DFT (r2SCAN) run on nitratine (NaNO₃) (R-3c), -3% biaxial strain in the (0001) plane finished: E(ε) − E(0) = 6.029 meV per atom, mean biaxial stress (tension positive) = -2.339 GPa